{"compound": "amorphous Al2O3 with 7.2 OH per nm², carrying the product of Mo(cht)(CO)3 → Mo(cht)(CO)2* + CO", "system": "H2 adsorbed, 1.11 nm² cell", "method": "optB88-vdW//r2SCAN+rVV10", "remark": "not checked against measurements; one patch of a glass that a learned potential made; the slab has a lower form", "molecular E_ads, negative for exothermic adsorption [eV]": -0.17}